Q: What does a collision-limit estimate on PBE0-D3(BJ) give for the gas-phase reaction GaBr3(py) → GaBr3 + pyridine (py: pyridine) (remark: not checked against measurements)?
A: The log10 of an upper bound on the high-pressure rate constant in s⁻¹ at 200 °C is 2.9, the log10 of an upper bound on the high-pressure rate constant in s⁻¹ at 300 °C is 5.5 and the log10 of an upper bound on the high-pressure rate constant in s⁻¹ at 400 °C is 7.3.